With RPBE on rescaled r2SCAN geometries, we obtain for (111) cleavage with V replacing Rh atoms at the fracture plane in Rh (Fm-3m) (4.0 V per nm² or 1 per 4 primitive cells of the plane, neutral cell, cut between atomic planes 2.19 Å apart) (remark: the same calculation in r2SCAN missed its lab check; may be of another magnetic state) a segregation energy per V atom from the bulk to the relaxed fracture surface (negative for an embrittler) of 0.49 eV and a relative change in relaxed work of separation with respect to the pure crystal of 8.3 %.